Crystal, Symmetry, Method, Remark, Mixing enthalpy with respect to I4/mmm CrFe2Ni5 and I4/mmm CrMn2Ni5 [meV/atom]
CrMnFeNi5, Immm, DFT-LDA, doubtful: it includes the strain energy of another functional's geometry, -4.122